Simulation summary

According to GGA-PBEsol, Nb3AsP2 [Cm] (-1% biaxial strain in the (010) plane) has a computed band gap E_g of 0.00 eV.